Calculated properties

With rev-vdW-DF2, we obtain for the reaction Al(Cp)* → Al* + (Cp)* on Al/Rh-terminated RhAl(110) (remark: this method missed its lab check; DFT didn't follow the whole path) a forward activation barrier from the adsorbed reactant of 0.96 eV and a TS energy vs. gas-phase reactant of -2.14 eV.

Calculations on the CCCH2CH(O)CC* fragmentation step giving CCCH2CHO* + C2* on an W(110) slab with optB88-vdW//rev-vdW-DF2 (remark: the same calculation in rev-vdW-DF2 missed its lab check; the barrier may be too low, as DFT didn't follow the whole path) yield a forward activation barrier from the adsorbed reactant of 0.65 eV.

Calculations on the reaction CH2CC* → CH2C* + C* on Ru/Si-terminated CsCl-type RuSi(110) with optB88-vdW//rev-vdW-DF2 (remark: the same calculation in rev-vdW-DF2 missed its lab check) yield a forward activation barrier from the adsorbed reactant of 1.59 eV.

Calculations on the reaction Ir(EtCp)(cod)* → Ir(EtCp)* + cod* on Al/Ir-terminated IrAl(110) (cod: 1,5-cyclooctadiene) with RPBE//rev-vdW-DF2 (remark: the path may rise further; only an estimate, as no saddle converged; the reactant is unbound in this method, so this means little) yield a forward activation barrier from the adsorbed reactant of 1.78 eV.

Calculations on the reaction CNH* → NH* + C* on Si/Ti-terminated C54-TiSi2(131) (axes a < b < c) with optB88-vdW//rev-vdW-DF2 (remark: the same calculation in rev-vdW-DF2 missed its lab check) yield a forward activation barrier from the adsorbed reactant of 1.20 eV.

Calculations on the reaction Hf(CH3)2(Cp)* → Hf(CH3)(Cp)* + CH3* on Si-terminated HfSi(210) (axes b < c < a) with RPBE//rev-vdW-DF2 yield a forward activation barrier from the adsorbed reactant of 0.86 eV.

With r2SCAN+rVV10//rev-vdW-DF2, we obtain for the reaction IrCp(CO)2* → Ir(CO)2* + (Cp)* on Ir(211) (remark: the same calculation in rev-vdW-DF2 missed its lab check; a pose with a barely broken bond is lower; the barrier may be too low, as DFT didn't follow the whole path; it probably has a faster way to split; an earlier saddle may be higher; the top lies below the separated reactants or products) a forward activation barrier from the adsorbed reactant of -0.05 eV.

With rev-vdW-DF2, we obtain for the reaction SiH3CH3* → CH3* + SiH3* on Si-terminated IrSi(011) (axes b < a < c) (remark: this method missed its lab check; it probably has a faster way to split; further bonds break past the saddle) a forward activation barrier from the adsorbed reactant of 1.51 eV and a TS energy vs. gas-phase reactant of 1.12 eV.